1. SnMg₂GeN₄ in Pmn2₁, at 300 K: r²SCAN cutoff frequency for 50% of the phonon heat transport 70 cm-1, cutoff frequency for 90% of the phonon heat transport 190 cm-1
2. α-GaGeTe, at 300 K: r2SCAN+rVV10 median speed of heat-carrying phonons along the lowest-κ direction 1.0 km/s, median relaxation time τ of the heat carriers in the most thermally resistive direction 120 ps
3. rubidium silver sulfide RbAg₃S₂ in C2/m, holes: r2SCAN + SOC (remark: The undoped crystal's own electrons and holes change the coefficient by 10 μV/K or more up to 10¹⁸ per cm³ at 600 K and up to 10¹⁹ at 900 K, and the second set's often at heavier doping and lower temperature too. Those values, of which some even have their sign reversed, hang on the gap, and on giving electrons and holes the same relaxation time. r2SCAN usually makes a gap too narrow. HSE06 gives these bands a gap of 1.15 eV) thermoelectric power at 300 K and a carrier density of 1e+18 cm⁻³ 577 uV/K, thermoelectric power at 300 K and a carrier density of 1e+19 cm⁻³ 380 uV/K, thermoelectric power at 300 K and a carrier density of 1e+20 cm⁻³ 193 uV/K, thermoelectric power at 300 K and a carrier density of 1e+21 cm⁻³ 54 uV/K
4. calcium nickel nitride Ca₂NiN₂ in I4/mmm, at 300 K: r²SCAN lattice thermal conductivity 14 W/(m K), isotopically pure lattice thermal conductivity 15 W/(m K), lattice thermal conductivity at a crystallite size of 100 nm 9.7 W/(m K), phonon thermal diffusivity D_ph 6.4 mm²/s, ρc_v 2.23 MJ/(m³ K), heat-capacity-weighted anharmonic phonon linewidth as a percentage of frequency 1.1
5. La₂B₄O₉ in P-1: r²SCAN u_rms(La) along a at 298 K 0.065 Å, La rms displacement from equilibrium along b, ⟨u_b²⟩^(1/2), at 298 K 0.064 Å, u_rms of La along c at 298 K 0.062 Å, u_rms(B) along a at 298 K 0.064 Å, B rms displacement from equilibrium along b, ⟨u_b²⟩^(1/2), at 298 K 0.067 Å, u_rms of B along c at 298 K 0.066 Å
6. Na2BO2(OH) in Pnma: r²SCAN nearest-neighbour H–O distance 1.03 Å, nearest-neighbour B–O distance 1.35 Å, nearest-neighbour Na–O distance 2.27 Å
7. Bi₄Ba₈H₂O in I4/mmm: r2SCAN+rVV10 formation energy from the elements -1.36 eV/atom
8. magnesium indium tin arsenide MgIn₂SnAs₄ in I-42m, holes: r2SCAN + SOC (remark: The undoped crystal's own electrons and holes change the coefficient by 10 μV/K or more up to 10¹⁸ per cm³ at 600 K and up to 10¹⁹ at 900 K, and the second set's often at heavier doping and lower temperature too. Those values hang on the gap, and on giving electrons and holes the same relaxation time. r2SCAN usually makes a gap too narrow. HSE06 gives these bands a gap of 0.85 eV) maximum S²σ/τ at 300 K for abs(S) ≥ 100 μV/K 6.9 ×10¹⁰ W/(m K² s), maximum S²σ/τ at 600 K for abs(S) ≥ 100 μV/K 30 ×10¹⁰ W/(m K² s)